Calculated properties

| formula | space group | theory | computed energy band gap [eV] |
|---|---|---|---|
| Fe₂Ti₃V(PO₄)₆ | P1 | hybrid DFT (HSE06) | 1.58 |
| Li₆Bi₂O₇ | P2₁/c | hybrid DFT (HSE06) | 0.00 |
| Na₃Pb₂PaSe₆ | C2/m | hybrid DFT (HSE06) | 2.23 |
| SrMn₂PN₂ | P2₁ | hybrid DFT (HSE06) | 0.42 |